beta-Si3N4, (Hf_{Si}–C_{Si}) defect complex, in the q = -2 charge state | r2SCAN | Bader atomic charge at a single N site (distance to defect centre: 1.0 Å) -1.75 e | Bader atomic charge at a single N site (distance to defect centre: 2.0 Å) -1.95 e | Bader atomic charge at a single N site (distance to defect centre: 2.2 Å) -2.15 e | Bader atomic charge at a single N site (distance to defect centre: 2.5 Å) -2.22 e | Bader atomic charge at a single Si site (distance to defect centre: 2.7 Å) 3.08 e | Bader atomic charge at a single Si site (distance to defect centre: 2.8 Å) 3.08 e